DFT results

Q: What does r2SCAN+rVV10 with HSE06 band edges give for Au on Mo's site in 2H-MoTe2 (space group P63/mmc)?
A: The zero-phonon line energy E_ZPL for capture of a hole by the defect with charge -1 is 0.73 eV, the Franck–Condon shift for hole capture at charge -1 is 0.04 eV and the emission bandwidth at 300 K for hole capture by a center of charge -1 is 0.11 eV.

Task: estimate the HSE06 result for an N atom (bonded to 2 Si at 1.72 to 1.77 Å and 1 Sb at 2.18 Å; bonded to the added Sb; 5.1 Å into the amorphous Si3N4 from the other interface) at a Si dangling bond (backed by three N) with Sb in place of the Si (charge 0; 6.6 Å into the amorphous Si3N4 from the interface) in a stack of SiO2/Si3N4 (remark: one small model of the interface).
Answer: ground-state IAO charge of N -1.10 e